Within r2SCAN+rVV10, the cubic SrN2O6(110)/chalcopyrite AgGaTe2(110) interface is found to have a work of separation of 0.210 J/m², a shortest distance across of 2.10 Å and an interface dipole of 0.142 eV.
Within r2SCAN+rVV10, the rhombohedral AgInO2(01-12)/cubic CsH(100) interface is found to have a work of separation of 0.837 J/m², a shortest distance across of 1.88 Å and an interface dipole of 2.61 eV.
the hexagonal C(0001)/cubic HfO2(111) interface was studied in r2SCAN+rVV10 (remark: this method failed a lab check: work of separation), where its work of separation equals 0.395 J/m².
P63/mmc Ti3AlC2(0001) on Pmc21 InGaN2(100) [wurtzite (11-20)] was studied in r2SCAN+rVV10 (remark: this method failed a lab check: work of separation), where its work of separation equals 4.25 J/m².
the GdFeO3-type SrRuO3(010)/tetragonal BaTiO3(100) interface was studied in r2SCAN+rVV10 (remark: this method failed a lab check: work of separation), where its work of separation equals 2.92 J/m².
the orthorhombic YAlO3(001)/tetragonal CuGaS2(110) interface, fit 2 was studied in r2SCAN+rVV10, where its work of separation equals 1.40 J/m², its shortest distance across equals 1.90 Å and its interface dipole equals -1.10 eV.
the hexagonal InGaO3(0001)/rhombohedral ZnSnF6(01-12) interface was studied in r2SCAN+rVV10, where its work of separation equals 0.887 J/m², its shortest distance across equals 1.98 Å and its interface dipole equals -1.69 eV.
Pm-3m RuAl(110) on I4/mcm Mo5Si3(110) was studied in r2SCAN+rVV10, where its work of separation equals 4.65 J/m², its shortest distance across equals 2.41 Å and its contact potential equals 0.279 eV.